DFT results

β-trisilicon tetranitride, Mg_Si–Si_N, on the N site with 3 Si neighbours at a mean 1.73 Å, net spin 1 μB at charge 0 and 0 μB at charge -1, in a metastable form at charge 0 by HSE06 hybrid DFT (remark: it has rearranged away from the named sites; such energies were too low in their lab check) => classical (Franck-Condon) emission energy for radiative electron capture at charge 0 1.25 eV, vertical photoionization energy for electron emission from charge state -1 3.31 eV, vertical emission energy for radiative hole capture at charge state -1 2.45 eV, Franck-Condon photoionization energy for hole release from charge 0 4.52 eV
diamond cubic elemental silicon (Fd-3m), In_Si–Zn_Si, net spin 1 μB at charge 0 and 0 μB at charge -1 by HISS (remark: such values missed their lab check) => classical (Franck-Condon) emission energy for radiative electron capture at charge 0 0.96 eV, vertical photoionization energy for electron emission from charge state -1 1.17 eV, vertical emission energy for radiative hole capture at charge state -1 0.25 eV, Franck-Condon photoionization energy for hole release from charge 0 0.46 eV
m-hafnium(IV) oxide, N_O–Va_O, on the O site with 4 Hf neighbours at a mean 2.20 Å and the O site with 4 Hf neighbours at a mean 2.20 Å, net spin 1 μB at charge 0 and 0 μB at charge -1, in a metastable form at charge 0 by HSE06 hybrid DFT (remark: such energies were too low in their lab check) => classical (Franck-Condon) emission energy for radiative electron capture at charge 0 0.79 eV, vertical photoionization energy for electron emission from charge state -1 2.71 eV
HfZrO4 (Pc), vacancy of O next to a vacancy of Zr, on the O site with 1 Hf + 2 Zr neighbours at a mean 2.11 Å, net spin 0 μB at charge -2 and 1 μB at charge -3 by DD-r²SCAN (remark: the host also self-traps holes; such values missed their lab check) => vertical emission energy for radiative hole capture at charge state -3 4.14 eV
4H-carborundum (P63mc), Va_Si–F_i, on the hexagonal site of Si, net spin 0 μB at charge +1 and 1 μB at charge 0 by HSE06 hybrid DFT (remark: the same atoms are lower as another defect; the spin is unsure; such energies were too low in their lab check) => classical (Franck-Condon) emission energy for radiative electron capture at charge +1 2.48 eV, Franck-Condon photoionization energy for hole release from charge +1 0.66 eV